{"formula": "fcc Cu(110) deposited on monoclinic ScNbO4(110), lattice match 3", "xc": "r²SCAN+rVV10 with HSE06 band edges", "remark": "this method failed a lab check: a barrier's change between two metals on one substrate", "Schottky barrier to the conduction band [eV]": 0.765, "Schottky barrier to the valence band [eV]": 4.37}
{"formula": "rhombohedral Sb2Te3(0001)/orthorhombic CsO(010) stack", "xc": "r²SCAN+rVV10 with HSE06 band edges", "barrier height for holes going from Sb2Te3 to CsO [eV]": 0.220, "barrier height for electrons going from CsO to Sb2Te3 [eV]": -2.80}
{"formula": "Im-3m Na(110) on P63/mmc Mg(10-11)", "xc": "r²SCAN+rVV10", "W_sep [J m-2]": 0.813, "shortest interatomic distance across the interface [Å]": 3.21, "Φ(Na) − Φ(Mg) [eV]": -0.928}
{"formula": "MgI2 on ZrNCl", "xc": "r²SCAN+rVV10", "areal binding energy [meV/Å²]": 10.2, "d_int [Å]": 3.53, "interface dipole energy [eV]": 0.0314}
{"formula": "Fm-3m NbN(100) on I-42d CdGeAs2(101)", "xc": "r²SCAN+rVV10 with HSE06 band edges", "remark": "this method failed a lab check: a barrier's change between two metals on one substrate", "Schottky barrier to the conduction band [eV]": 0.111, "Schottky barrier to the valence band [eV]": 0.343}
{"formula": "cubic Cu3Au(100) grown on anti-ThCr2Si2-type Gd2BiO2(001)", "xc": "r²SCAN+rVV10", "W_sep [J m-2]": 3.04, "shortest interatomic distance across the interface [Å]": 3.07, "Φ(Cu3Au) − Φ(Gd2BiO2) [eV]": 0.851}
{"formula": "α-BaCu2Se2(101) grown on β-BiF3(100)", "xc": "r²SCAN+rVV10", "W_sep [J m-2]": 1.45, "shortest interatomic distance across the interface [Å]": 2.55, "interface dipole potential [eV]": 0.853}
{"formula": "F-43m AlSb(110) on P3221 SiO2(01-11)", "xc": "r²SCAN+rVV10", "W_sep [J m-2]": 0.703, "shortest interatomic distance across the interface [Å]": 1.74, "interface dipole potential [eV]": -0.372}
{"formula": "Fm-3m Pd(110) on I4/mmm La2O2Te(103), fit 2", "xc": "r²SCAN+rVV10 with HSE06 band edges", "remark": "this method failed a lab check: a barrier's change between two metals on one substrate", "Schottky barrier to the conduction band [eV]": 1.98, "Schottky barrier to the valence band [eV]": 0.633}
{"formula": "I4/mmm SnF4(001) on F-43m GaAs(100)", "xc": "r²SCAN+rVV10", "shortest interatomic distance across the interface [Å]": 1.91, "interface dipole potential [eV]": 1.72}
{"formula": "cubic NbC(100) grown on face-centered cubic Au(100)", "xc": "r²SCAN+rVV10", "W_sep [J m-2]": 1.87, "shortest interatomic distance across the interface [Å]": 2.18, "Φ(NbC) − Φ(Au) [eV]": -1.37}
{"formula": "monolayer PtSe2 stacked on monolayer PtTeSe", "xc": "r²SCAN+rVV10", "areal binding energy [meV/Å²]": 15.5, "d_int [Å]": 3.33, "interface dipole energy [eV]": -0.108}
{"formula": "I41/amd Sn(100) on Cmcm CaAg(111), fit 4", "xc": "r²SCAN+rVV10", "W_sep [J m-2]": 1.53, "shortest interatomic distance across the interface [Å]": 2.82, "Φ(Sn) − Φ(CaAg) [eV]": 0.917}
{"formula": "R-3 Y6WO12(01-12) on Fd-3m Si(110), fit 2", "xc": "r²SCAN+rVV10", "W_sep [J m-2]": 1.70, "shortest interatomic distance across the interface [Å]": 1.70, "interface dipole potential [eV]": -2.29}
{"formula": "tetragonal PdHg(101) grown on orthorhombic RuSb2(110), lattice match 2", "xc": "r²SCAN+rVV10", "shortest interatomic distance across the interface [Å]": 2.59, "interface dipole potential [eV]": 0.290}
{"formula": "hexagonal ZrB2(0001) grown on orthorhombic YFeO3(110)", "xc": "r²SCAN+rVV10", "remark": "this method failed a lab check: work of separation", "W_sep [J m-2]": 3.41}
{"formula": "Hf5VC3", "sg": "C2/m", "xc": "DFT-r2SCAN", "density [g/cm3]": 11.67, "E_compound − E_competing phases [meV atom⁻¹]": 165, "cohesive energy Ec [eV atom⁻¹]": 7.20, "DOS at EF [per eV per atom]": 0.50}
{"formula": "rhombohedral BaGeF6(10-10) grown on cubic PbTe(100)", "xc": "r²SCAN+rVV10", "W_sep [J m-2]": 0.219, "shortest interatomic distance across the interface [Å]": 2.95, "interface dipole potential [eV]": -0.00696}
{"formula": "3C-Ag(111) grown on orthorhombic FeSi2(110), lattice match 2", "xc": "r²SCAN+rVV10", "remark": "this method failed a lab check: work of separation", "W_sep [J m-2]": 2.29}
{"formula": "R-3m NaErS2(10-14) on Pm-3m SrTiO3(100)", "xc": "r²SCAN+rVV10", "W_sep [J m-2]": 1.77, "shortest interatomic distance across the interface [Å]": 2.38, "interface dipole potential [eV]": 0.402}
{"formula": "tetragonal FeGa3(101) grown on cubic RuTe2(110), lattice match 2", "xc": "r²SCAN+rVV10", "W_sep [J m-2]": 2.08, "shortest interatomic distance across the interface [Å]": 2.44, "interface dipole potential [eV]": -0.304}
{"formula": "B19 WIr", "xc": "DFT-r2SCAN", "density [g/cm3]": 20.99, "E_compound − E_competing phases [meV atom⁻¹]": -26, "cohesive energy Ec [eV atom⁻¹]": 7.85, "DOS at EF [per eV per atom]": 0.59}
{"formula": "orthorhombic Y4C5(100) grown on orthorhombic SiSe2(110)", "xc": "r²SCAN+rVV10", "shortest interatomic distance across the interface [Å]": 2.79, "interface dipole potential [eV]": -1.54}
{"formula": "monoclinic TaAs2(100) grown on trigonal CaZn2P2(0001)", "xc": "r²SCAN+rVV10", "remark": "this method failed a lab check: work of separation", "W_sep [J m-2]": 1.07}
{"formula": "monoclinic BiSe2(100) grown on trigonal SrZn2As2(10-11)", "xc": "r²SCAN+rVV10", "W_sep [J m-2]": 0.584, "shortest interatomic distance across the interface [Å]": 2.52, "interface dipole potential [eV]": 0.785}
{"formula": "tetragonal Sn(110) grown on cubic BaMoO3(100)", "xc": "r²SCAN+rVV10", "W_sep [J m-2]": 1.23, "shortest interatomic distance across the interface [Å]": 2.52, "Φ(Sn) − Φ(BaMoO3) [eV]": 1.33}
{"formula": "CuAu-I-type MnPt(110) grown on hexagonal MoTe2(0001)", "xc": "r²SCAN+rVV10", "shortest interatomic distance across the interface [Å]": 2.70, "interface dipole potential [eV]": 0.278}
{"formula": "Sc5Zr3N8", "sg": "R-3m", "xc": "DFT-r2SCAN", "bulk elastic modulus [GPa]": 231}
{"formula": "RaCa2O3", "sg": "P-3m1", "xc": "DFT-r2SCAN", "density [g/cm3]": 5.89, "E_compound − E_competing phases [meV atom⁻¹]": 133, "cohesive energy Ec [eV atom⁻¹]": 5.21}
{"formula": "monoclinic TaSe3(001) deposited on orthorhombic BiInO3(010)", "xc": "r²SCAN+rVV10 with HSE06 band edges", "remark": "this method failed a lab check: a barrier's change between two metals on one substrate", "Schottky barrier to the conduction band [eV]": 1.55, "Schottky barrier to the valence band [eV]": 2.28}
{"formula": "trigonal Ta2C(0001) grown on orthorhombic Zn2SnO4(101) [spinel (111)]", "xc": "r²SCAN+rVV10", "shortest interatomic distance across the interface [Å]": 2.15, "interface dipole potential [eV]": 0.999}
{"formula": "monolayer BiOI stacked on monolayer GaGeTe", "xc": "HSE06 with r²SCAN's spin-orbit shift", "calculated Eg(GaGeTe) [eV]": 1.58, "calculated Eg(BiOI) [eV]": 2.01}